{"compound": "Ag3TaSe4", "space_group": "#215", "method": "PET-MAD-S 1.6+D3(BJ) (machine-learned potential)", "remark": "without LO-TO splitting", "highest phonon wavenumber at q = 0 (without LO–TO splitting) [cm^-1]": 248}
{"compound": "ordered Cd0.4Hg0.4Zn0.2S", "space_group": "#119", "system": "-1.5% equibiaxial strain in (001), other strain components zero", "method": "DFT (PBEsol)", "lowest optical phonon frequency at Γ (imaginary shown as negative) [cm^-1]": 24.20}
{"compound": "ordered Cs1.5Rb0.5N3I", "space_group": "#75", "method": "DFT (PBEsol)", "mean atomic volume [Å³/atom]": 28}
{"compound": "CuSc2O", "space_group": "#160", "system": "-1.5% (0001) biaxial strain", "method": "r2SCAN meta-GGA", "mean atomic volume [Å³/atom]": 14}
{"compound": "ordered Sc0.5Al0.5N", "space_group": "#160", "system": "-2% (11-20) biaxial strain", "method": "HSE06 hybrid DFT", "calculated energy band gap [eV]": 4.1}
{"compound": "BaIn2", "space_group": "P6/mmm", "method": "r2SCAN meta-GGA", "elastic tensor component C13 [GPa]": 16.20, "elastic tensor component C33 [GPa]": 41.83, "elastic tensor component C44 [GPa]": 18.89, "VRH Poisson's ratio": 0.229, "longitudinal sound velocity v_l (polycrystalline) [km s⁻¹]": 3.301, "v_t (polycrystal) [km s⁻¹]": 1.957}
{"compound": "Mg3CuGa2Al3", "space_group": "#189", "method": "HSE06 hybrid DFT", "remark": "without LO-TO splitting", "highest phonon wavenumber at q = 0 (without LO–TO splitting) [cm^-1]": 294}
{"compound": "ordered Si0.5Sn0.5", "space_group": "#156", "system": "+2.4% (10-10) biaxial strain", "method": "r2SCAN meta-GGA", "DOS within ~0.2 eV of E_F [states/eV per atom]": 0.132, "polarization-averaged intraband plasma energy [eV]": 1.785, "orientation-averaged ρλ product [10⁻¹⁶ Ω m²]": 90.02, "energy difference ΔE with respect to the unstrained lattice [meV/atom]": 10.58, "half-trace of the in-plane stress tensor (compression negative) [GPa]": 2.622}
{"compound": "Ca2InSn", "space_group": "P4/mmm", "method": "DFT (PBEsol)", "remark": "without LO-TO splitting", "highest phonon wavenumber at q = 0 (without LO–TO splitting) [cm^-1]": 208}
{"compound": "ordered Hg0.25Mg0.75Te0.25Se0.75", "space_group": "#160", "method": "DFT (PBEsol)", "hole conductivity effective mass (directional harmonic mean) [m_0]": 0.305, "Hill shear modulus [GPa]": 13.80, "Young's modulus E in the Hill approximation [GPa]": 37.52, "ω_max(Γ) of the simulation cell [cm^-1]": 285.2, "ΔE_mix vs. P-43m HgMg3Se4 and P-43m HgMg3Te4 [meV/atom]": 11.50, "VRH Poisson's ratio": 0.360}
{"compound": "ScZn2", "space_group": "#189", "method": "DFT (PBEsol)", "bulk elastic modulus [GPa]": 89}
{"compound": "LaP2O4I", "space_group": "#123", "method": "DFT-LDA", "DOS within ~0.2 eV of E_F [states/eV per atom]": 0.208}
{"compound": "ordered SrLuCuSe1.5S1.5", "space_group": "#8", "system": "uniaxial strain ∥ [010]: +3%", "method": "DFT (PBEsol)", "remark": "without LO-TO splitting", "highest phonon wavenumber at q = 0 (without LO–TO splitting) [cm^-1]": 288}
{"compound": "CsAu2F3", "space_group": "#71", "system": "lattice fixed to that of CsAg2F3", "method": "DFT (PBEsol)", "lowest optical phonon frequency at Γ (imaginary shown as negative) [cm^-1]": -70.11}
{"compound": "AuBiO2", "space_group": "#12", "method": "MACE-MPA-0 (machine-learned potential)", "formation energy per atom [eV/atom]": -0.8}
{"compound": "K2InLiTeSe", "space_group": "#24", "system": "lattice fixed to that of K2NaLiTeSe", "method": "r2SCAN meta-GGA", "remark": "without LO-TO splitting", "highest phonon wavenumber at q = 0 (without LO–TO splitting) [cm^-1]": 295}
{"compound": "ordered K0.5Na0.5ZnP", "space_group": "#99", "method": "r2SCAN meta-GGA", "mean atomic volume [Å³/atom]": 21}
{"compound": "copper germanium telluride", "space_group": "#44", "method": "r2SCAN meta-GGA", "DOS within ~0.2 eV of E_F [states/eV per atom]": 0.156}
{"compound": "Fr2CsCuF6", "space_group": "#225", "system": "lattice fixed to that of Fr2CsAgF6", "method": "r2SCAN meta-GGA", "average nearest-neighbor distance ⟨d_NN⟩ [Å]": 2.326, "Cu-site bond length averaged over the 6 nearest neighbours [Å]": 1.918}
{"compound": "In2Ga2AlP5", "space_group": "I-4m2", "method": "GFN1-xTB (tight binding)", "mean atomic volume [Å³/atom]": 23}
{"compound": "Cu4Sn", "space_group": "#87", "system": "-0.8% (001) biaxial strain", "method": "PET-MAD-S 1.6 (machine-learned potential)", "energy difference ΔE with respect to the unstrained lattice [meV/atom]": 0.402, "half-trace of the in-plane stress tensor (compression negative) [GPa]": -0.754}
{"compound": "RbNa2TaSe4", "space_group": "I-42m", "system": "at 2 GPa", "method": "DFT (PBEsol)", "mean atomic volume [Å³/atom]": 28}
{"compound": "ScZr2Al", "space_group": "#139", "method": "HSE06 hybrid DFT", "DOS within ~0.2 eV of E_F [states/eV per atom]": 1.007, "average v_F [10⁵ m/s]": 3.767}
{"compound": "wurtzite magnesium telluride", "system": "under +4.5% shear between [11-20] and [0001]", "method": "HSE06 hybrid DFT", "calculated smallest direct gap [eV]": 3.199, "lab value": "unstrained MgTe (β, wurtzite, P63mc): band gap = 3.49 eV (direct)"}